CsRb2RhO4 (I-4m2) (uniaxially strained by -2% along [001]) was studied in HSE06, where its mean transverse strain equals 0.340 %. Within LDA, D022 TaPd3 (I4/mmm) (at p = 20 GPa) is found to have a density of states within about 0.2 eV of the Fermi level of 0.344 states/eV per atom and a mean Fermi velocity of 5.507 10⁵ m/s.